{"compound": "an α-In2Se3-type monolayer of Al2O3", "system": "relaxed from a polar start, fourfold metal below and sixfold above", "method": "r2SCAN+rVV10", "remark": "not checked against measurements; another form is lower than the polar one", "minimum bond length d(Al–O) for Al in 4-fold coordination [Å]": 1.69, "largest Al-O separation within the 4-atom coordination shell of Al [Å]": 1.79, "minimum bond length d(Al–O) for Al in 6-fold coordination [Å]": 1.80, "largest Al-O separation within the 6-atom coordination shell of Al [Å]": 2.12}